Computed values

orthorhombic Ru$_{2}$TiSc$_{2}$ (Cmmm) by r2SCAN (remark: elastically unstable) => elastic modulus c$_{11}$ 269 GPa, elastic modulus c$_{12}$ 49.3 GPa, elastic modulus c$_{13}$ 25.9 GPa, elastic modulus c$_{22}$ 127 GPa, elastic modulus c$_{23}$ 21.7 GPa, elastic modulus c$_{33}$ 272 GPa
monoclinic C$_{10}$H$_{15}$Br$_{2}$Cl$_{3}$O (P2$_{1}$) by r2SCAN+rVV10 => m$_{h}$* (∥ a) 12 mₑ, effective hole mass parallel to b 34 mₑ
triclinic Ti$_{3}$MgLa$_{2}$Ca$_{2}$O$_{12}$ (P1) by r2SCAN shifted to the HSE06 gap => long-wavelength refractive index 2.16, ε$_{inf}$ 4.67, RI at 589 nm 2.23, birefringence in the long-wavelength limit 0.026, Δn at 589 nm 0.028, Abbe no. 25
pyrophanite (manganese(II) titanate) by r2SCAN+U => m$_{n}$* parallel to the (001) plane 3.6 mₑ, electron m* (∥ c) 9.7 mₑ